DFT results

When AlInO3 (C2/m) is calculated with r²SCAN (remark: doubtful: the cell and its end members may not have kept one structure), the mixing energy relative to In2O3 and Al2O3 in the C2/m structure is -15.76 meV atom⁻¹.